Calculated properties

r2SCAN+rVV10 gives tetragonal CaIn2Bi2 (space group I4/mmm) a ρλ along the worst axis of 21.2 ×10⁻¹⁶ Ω m².
r²SCAN gives Ba2Ir2Ge2B (space group C2/m) a ρλ along the worst axis of 74.2 ×10⁻¹⁶ Ω m².
r²SCAN predicts that Ca3ZnSc3S8 (space group R-3m) has a ρλ along the worst axis of 40.6 ×10⁻¹⁶ Ω m².
r²SCAN gives monoclinic La3Ni3Si (space group C2/m) a ρλ along the worst axis of 40.6 ×10⁻¹⁶ Ω m².
r²SCAN predicts that rhombohedral CrZrSe3 (space group R-3) has a ρλ along the worst axis of 64.6 ×10⁻¹⁶ Ω m² and a transport spin polarization of 100 %.
r²SCAN gives monoclinic Pt4GaBi5 (space group C2/m) a ρλ along the worst axis of 27.5 ×10⁻¹⁶ Ω m².
r²SCAN predicts that La3MgIn2 (space group P4/mmm) has a ρλ along the worst axis of 30.8 ×10⁻¹⁶ Ω m² and a transport spin polarization of -6 %.
r²SCAN gives orthorhombic Rh5Zn6 (space group Immm) a ρλ along the worst axis of 14.2 ×10⁻¹⁶ Ω m².
r²SCAN predicts that monoclinic La3AlSn3 (space group C2/m) has a ρλ along the worst axis of 54.7 ×10⁻¹⁶ Ω m² and a transport spin polarization of -1 %.
r²SCAN predicts that rhombohedral SrAu6Ge (space group R-3m) has a ρλ along the worst axis of 26.5 ×10⁻¹⁶ Ω m².
r2SCAN+rVV10 gives Ba8RhN2 (space group C2/m) a ρλ along the worst axis of 144 ×10⁻¹⁶ Ω m² and a transport spin polarization of -12 %.
r²SCAN predicts that TaRuGa (space group P-62m) has a ρλ along the worst axis of 52.8 ×10⁻¹⁶ Ω m².
r²SCAN predicts that hexagonal Sc3RuRh2Ga3 (space group P-62m) has a ρλ along the worst axis of 15.6 ×10⁻¹⁶ Ω m².
r²SCAN predicts that Fe2Co4GaSi (space group R-3m) has a ρλ along the worst axis of 17.7 ×10⁻¹⁶ Ω m² and a transport spin polarization of 100 %.
r²SCAN predicts that tetragonal V5Cr4Rh (space group P4/mmm) has a ρλ along the worst axis of 20.1 ×10⁻¹⁶ Ω m² and a transport spin polarization of -16 %.
r²SCAN gives tetragonal HfTaAl6 (space group P4/mmm) a ρλ along the worst axis of 37.2 ×10⁻¹⁶ Ω m².
r²SCAN gives orthorhombic ZnGaAl (space group Amm2) a ρλ along the worst axis of 8.80 ×10⁻¹⁶ Ω m².
r²SCAN gives hexagonal Zr9Mo4Si (space group P63/mmc) a ρλ along the worst axis of 44.9 ×10⁻¹⁶ Ω m².
r²SCAN gives rhombohedral Ba3Pt7Au2 (space group R-3m) a ρλ along the worst axis of 27.0 ×10⁻¹⁶ Ω m².
r²SCAN gives orthorhombic SrZn4 (space group Cmcm) a ρλ along the worst axis of 16.9 ×10⁻¹⁶ Ω m².
r²SCAN gives tetragonal YPt6Ga (space group P4/mmm) a ρλ along the worst axis of 12.8 ×10⁻¹⁶ Ω m².
r²SCAN gives orthorhombic YZr5Ru6 (space group Cmmm) a ρλ along the worst axis of 18.3 ×10⁻¹⁶ Ω m².
r2SCAN+rVV10 predicts that orthorhombic TiCuBi (space group Pmma) has a ρλ along the worst axis of 143 ×10⁻¹⁶ Ω m² and a transport spin polarization of -46 %.
r²SCAN predicts that SrTaO3 (space group Imma) has a ρλ along the worst axis of 14.7 ×10⁻¹⁶ Ω m².
r²SCAN predicts that tetragonal HfZn2Al (space group P4/mmm) has a ρλ along the worst axis of 17.9 ×10⁻¹⁶ Ω m².
r2SCAN+rVV10 predicts that monoclinic NaVTe2 (space group C2/m) has a ρλ along the worst axis of 274 ×10⁻¹⁶ Ω m² and a transport spin polarization of -4 %.
r2SCAN+rVV10 predicts that orthorhombic ScGeTe4 (space group Cmc21) has a ρλ along the worst axis of 211 ×10⁻¹⁶ Ω m².
r²SCAN gives hexagonal Ag3Bi (space group P63/mmc) a ρλ along the worst axis of 17.2 ×10⁻¹⁶ Ω m².
r²SCAN predicts that tetragonal Ni2IrPt (space group P4/mmm) has a ρλ along the worst axis of 23.8 ×10⁻¹⁶ Ω m².
r²SCAN gives tetragonal Pd4CuZn5 (space group P4/mmm) a ρλ along the worst axis of 12.3 ×10⁻¹⁶ Ω m².
r²SCAN gives tetragonal CaScSn (space group P4/nmm) a ρλ along the worst axis of 207 ×10⁻¹⁶ Ω m² and a transport spin polarization of 100 %.
r²SCAN predicts that tetragonal Ir2HfAl (space group I4/mmm) has a ρλ along the worst axis of 250 ×10⁻¹⁶ Ω m².